Simulation summary

With r²SCAN, we obtain for CsRbK2Pd2Te4 (space group C2) a direction-averaged hole mass mh (harmonic mean) of 0.607 m_e. Calculations on a neutral vacant Y site in CaYPd6 (space group P-6m2) (48-atom cell, from the pure elements) with PET-OMAD-S (machine-learned potential) yield a ΔEf of 5.6 eV. With PBEsol, we obtain for CaPd2InGa (space group P4/nmm) a computed E_gap of 0.0 eV. Calculations on a (0001)-oriented ordered Sn0.5Ge0.5 surface (space group P63/mmc) (7.1 Å film, hydrogen-capped) with r²SCAN yield a slab thickness between the outermost non-H nuclei of 4.135 Å and a smallest separation between two non-hydrogen atoms of 2.445 Å. Calculations on a (10-10)-oriented YCuPb surface (space group P63mc) (15.8 Å film) with r2SCAN+rVV10 yield a work function Φ of 4.5 eV. Calculations on a (1 0 0)-oriented ordered K0.2Na0.8I surface (space group Immm) (9.2 Å film) with r²SCAN yield a conduction band minimum below the vacuum level of 1.9 eV. With PBEsol, we obtain for a neutral vacant C site (site 1 of 2) in Hf8C3N3 (space group P-1) (28-atom cell, from the pure elements) a ΔEf of 1.7 eV. With r²SCAN, we obtain for CaCoTeO5 (space group C2/c) a ΔEf of -1.8 eV/atom. With HSE06, we obtain for Zr on the Y site in YSc2In3N6 (space group P4/mmm) (1 in 4) a substitutional energy of -0.6 eV. With HSE06, we obtain for Sn substituting for Ti (site 3 of 3) in Cr2Ti3CN4 (space group R3m) (1 in 12) a net spin magnetisation per cell of 21.11 Bohr magnetons and a largest local spin magnetic moment μ_spin of 2.580 Bohr magnetons. Calculations on a (11-20)-oriented ordered In0.5Al0.5Se surface (space group R3m) (3.7 Å film) with r²SCAN yield an E_vac − E_VBM of 5.9 eV. With r²SCAN, we obtain for a (0 1 0)-oriented CdHg2S3 surface (space group Cc) (18.6 Å film) an E_vac − E_VBM of 5.8 eV. Calculations on a 2D sheet of NbSn2S6 with PBEsol yield a N(E) within ~0.4 eV of EF of 0.233 states/eV per atom. With r²SCAN, we obtain for a (1 0 0)-oriented HfGa2 surface (space group Cmmm) (5.9 Å film) a N(E) within ~0.2 eV of EF of 0.461 states/eV per atom. Calculations on Zr3VIn2C2 (space group P3m1) with MACE-MPA-0 (machine-learned potential) yield a volume of 17 Å3/atom. Calculations on Ga on the Zn site (site 1 of 4) in BeZn4S5 (space group R3m) (1 in 12) with PBEsol+D3 (remark: doubtful: the moment doesn't fit the electron count, so bands are partly filled on this k-mesh) yield a net spin magnetisation per cell of 0.875 Bohr magnetons and a largest local spin magnetic moment μ_spin of 0.203 Bohr magnetons.